First-principles data

S₃Sb₂Se₈W₄ [#146]
functional: optB86b-vdW
crystallographic density D_x: 6.79 g/cm³
energy relative to competing phases: 130 meV per atom

Co₇CrGa₁₆ [#123]
functional: r²SCAN
magnetization M: 0.00 μB per atom

H₂MnN₆V₁₁ [#8]
functional: r²SCAN
remark: the magnetic order is undecided
magnetization M: 0.16 μB per atom

Mg₃MoN₄ [#1]
functional: r²SCAN
crystallographic density D_x: 4.56 g/cm³
energy relative to competing phases: 94 meV per atom
E_coh: 4.65 eV/atom